Simulation summary

With LDA, we obtain for the neutral S_{Se} defect in Mo3S5Se in P3m1 (36-atom cell, from the pure elements) (remark: doubtful: it includes the strain energy of another functional's geometry) a formation energy E_f of -0.56 eV.

With r2SCAN+SOC, we obtain for the neutral Va_{Ca} defect in Ag3MgCa4 in P4/mmm (32-atom cell, from the pure elements) (remark: doubtful: it includes the strain energy of another functional's geometry) a formation energy E_f of 0.45 eV.